Computed values

HSE06-D3(BJ)//r2SCAN+rVV10 predicts that the reaction O-[C2H6ClSi]* + MoCl5 → O-MoCl4* + [C2H6ClSi]Cl at a full inhibitor layer of dichlorodimethylsilane (bound by SiMe2Cl2 + H* → SiC2H6Cl* + HCl; 2.8 per nm²), less one molecule per cell, on amorphous SiO2 with 4.1 OH per nm² (1.45 nm² cell) (remark: not checked against measurements; from a constrained structure, not a true saddle; one patch of a glass that a learned potential made; the slab has a lower form; the true top may be higher) has a ΔETS (vs. separated reactants) of 0.48 eV and an Ea from the adsorbed state of 1.33 eV.
HSE06-D3(BJ)//r2SCAN+rVV10 predicts that the reaction [C5HF6O2]* + Mo(CO)6 → [C5HF6O2]Mo(CO)5* + CO at a full inhibitor layer of hexafluoroacetylacetone (enol) (bound by Hhfac + OH* → C5HO2F6* + H2O; 2.7 per nm²) on amorphous Al2O3 surface with an OH density of 7.2 nm⁻² (lateral cell area: 1.11 nm²) (remark: not checked against measurements; from a constrained structure, not a true saddle; one patch of a glass that a learned potential made; the slab has a lower form) has a ΔETS (vs. separated reactants) of 1.52 eV and an Ea from the adsorbed state of 1.96 eV.
r2SCAN+rVV10 predicts that the reaction [CH3S]* + Ru(tmm)(CO)3 → [CH3S]Ru(tmm)(CO)2* + CO (Ru(tmm)(CO)3 = tricarbonyl(trimethylenemethane)ruthenium) at a full inhibitor layer of methanethiol (bound by MeSH → CH3S* + ½ H2; 6.3 per nm²), less one molecule per cell, on bare Ru(0001) slab (lateral cell area: 1.57 nm²) (remark: not checked against measurements; a spectator ligand has slipped on or left its metal; from a constrained structure, not a true saddle) has a ΔETS (vs. separated reactants) of -0.33 eV and an Ea from the adsorbed state of 0.29 eV.
rev-vdW-DF2//r2SCAN+rVV10 predicts that the reaction MoCl5 → MoCl4* + Cl* at a full inhibitor layer of aniline (bound by aniline + OH* → C6H6N* + H2O; 4.2 per nm²), less one molecule per cell, on amorphous HfO2 surface with an OH density of 6.7 nm⁻² (lateral cell area: 1.19 nm²) (remark: not checked against measurements; from a constrained structure, not a true saddle; one patch of a glass that a learned potential made) has a ΔETS (vs. separated reactants) of -0.57 eV, an Ea from the adsorbed state of 0.60 eV and a shift of the transition-state energy by the inhibitor, inhibited less uninhibited surface, each at its best site of 1.60 eV.
optB88-vdW//r2SCAN+rVV10 predicts that the reaction O-H* + MoCp2H2 → O-MoH2(C5H5)* + CpH (MoCp2H2 = bis(cyclopentadienyl)dihydridomolybdenum) on hydroxylated m-ZrO2(-111) with 4.5 bridging OH/nm² (lateral cell area: 1.33 nm²) (remark: r2SCAN+rVV10 missed its lab check on barriers) has a ΔETS (vs. separated reactants) of 0.45 eV.
optB88-vdW//r2SCAN+rVV10 gives the reaction [C2H4S2]H* + MoCl5 → [C2H4S2]MoCl4* + HCl at a full inhibitor layer of 1,2-ethanedithiol (bound by ethanedithiol + NH2* → C2H5S2* + NH3; 3.4 per nm²) on NH2/NH-terminated amorphous Si3N4 (4.3 NH2/nm², 4.3 NH/nm²) (lateral cell area: 1.16 nm²) (remark: not checked against measurements; its edge-sharing tetrahedra may be unusually reactive; one patch of a glass that a learned potential made; the reference layer relaxed to a lower form; the slab has a lower form) a ΔETS (vs. separated reactants) of -0.42 eV, an Ea from the adsorbed state of 0.76 eV, a ΔE_rxn (separated reactants → adsorbed products) of -1.12 eV and a ΔE_rxn (separated reactants → separated products) of -0.65 eV.
r2SCAN+rVV10 predicts that the reaction HfCp(NMe2)3 → Hf(C5H5)(NMe2)2* + NMe2* (HfCp(NMe2)3 = (cyclopentadienyl)tris(dimethylamido)hafnium) at a full inhibitor layer of methanethiol (bound by MeSH → CH3S* + ½ H2; 8.1 per nm²) on bare W(110) slab (lateral cell area: 1.48 nm²) (remark: not checked against measurements; a surface atom is drawn up, over an unknown barrier; from a constrained structure, not a true saddle) has a ΔETS (vs. separated reactants) of 5.08 eV, an Ea from the adsorbed state of 5.83 eV and a shift of the transition-state energy by the inhibitor, inhibited less uninhibited surface, each at its best site of 8.05 eV.
r2SCAN+rVV10 predicts that the reaction Ru(dmbd)(CO)3 → Ru(CO)3* + dmbd* (Ru(dmbd)(CO)3 = tricarbonyl(2,3-dimethylbutadiene)ruthenium) at a full inhibitor layer of butylphosphonic acid (bound by BuPO3H2 → PC4H10O3* + ½ H2; 5.6 per nm²) on clean TiN(100) (lateral cell area: 1.78 nm²) (remark: not checked against measurements; a structure isn't fully relaxed; a surface atom is drawn up, over an unknown barrier; from a constrained structure, not a true saddle; its electronic state is in doubt; the inhibitors move aside, over an unknown barrier) has a ΔETS (vs. separated reactants) of 9.11 eV, an Ea from the adsorbed state of 9.55 eV and a shift of the transition-state energy by the inhibitor, inhibited less uninhibited surface, each at its best site of 10.17 eV.
optB88-vdW//r2SCAN+rVV10 gives the reaction [C6H6N]* + HfCpCl3 → Cl* + [C6H6N]Hf(C5H5)Cl2 (HfCpCl3 = trichloro(cyclopentadienyl)hafnium) at a full inhibitor layer of aniline (bound by aniline → C6H6N* + ½ H2; 5.4 per nm²) on bare Cu(111) slab (lateral cell area: 1.48 nm²) (remark: not checked against measurements; a surface atom is drawn up, over an unknown barrier; an inhibitor lifts off the surface, over an unknown barrier; from a constrained structure, not a true saddle; includes a rearrangement of the surface; the top may be a constrained point on the way into the layer; the true top may be higher) a ΔETS (vs. separated reactants) of 0.75 eV and an Ea from the adsorbed state of 1.35 eV.
r2SCAN on r2SCAN+rVV10 geometries gives the reaction Si-H + NH3 → Si-NH2 + H2 of one molecule with one Si-H bond in amorphous SiCN:H with a hydrogen content of 21 at.% (simulation cell Si46N32C26H28) (reaction at Si having 1 Si–H, 2 Si–N and 1 Si–C bonds, cleaving a representative 1.47 Å bond to H that is coordinated to 1 Si) (remark: barely checked against measurements; the glass is a bond-switching model; other bonds change too; this glass's gap and easiest reactions may be those of defects; probably about 0.2 eV too low, to judge by coupled cluster on molecules; the highest of 2 saddles) an energy of the transition state with respect to the separated reactants (free molecule and glass) of 2.40 eV and a reaction barrier measured from the molecule's most stable state beside the bond of 1.78 eV.
optB88-vdW//r2SCAN+rVV10 gives the reaction Ru(tmm)(CO)3 → Ru(tmm)(CO)2* + CO* (Ru(tmm)(CO)3 = tricarbonyl(trimethylenemethane)ruthenium) at a full inhibitor layer of (dimethylamino)trimethylsilane (bound by SiMe3(NMe2) → SiC5H14N* + ½ H2; 2.0 per nm²), less one molecule per cell, on bare Mo(110) slab (lateral cell area: 1.54 nm²) (remark: not checked against measurements; from a constrained structure, not a true saddle) a ΔETS (vs. separated reactants) of -4.42 eV, an Ea from the adsorbed state of 0.46 eV and a shift of the transition-state energy by the inhibitor, inhibited less uninhibited surface, each at its best site of 0.07 eV.
PBE0-D3(BJ) on r2SCAN+rVV10 geometries predicts that the reaction Si-N + HF → Si-F + H-N of one molecule with one Si-N bond in a-Si2N2O (lowest obtained in a survey of bonds of the same type) (remark: barely checked against measurements; a learned potential made the glass; probably about 0.2 eV too low, to judge by coupled cluster on molecules; the molecule may have easier ways to react; the attacked bond doesn't fully break) has an energy of the transition state with respect to the separated reactants (free molecule and glass) of 0.10 eV.